Simulation summary

bare W(110) versus amorphous Si3N4 with 4.3 NH2 and 4.3 NH per nm², initial uptake of HfCl4 after the inhibitor bis(dimethylamino)dimethylsilane (100 Pa; a layer with a one-molecule gap in each cell wherever it stays), precursor at 10 Pa; transition-state theory on rev-vdW-DF2//r2SCAN+rVV10 (no better than guessing on published processes) (remark: this method missed its lab check on sticking probabilities; first steps on ideal surfaces, not a film's selectivity; one patch of a glass that a learned potential made; the slab has a lower form; this approach missed its lab check on selectivity; uptake on Si3N4 may be too high; uptake on W(110) may be too high); log10(R_W(110)/R_Si₃N₄) for uptake at 150 °C: 0.0; log10(R_W(110)/R_Si₃N₄) for uptake at 250 °C: 0.0; log10(R_W(110)/R_Si₃N₄) for uptake at 350 °C: 0.0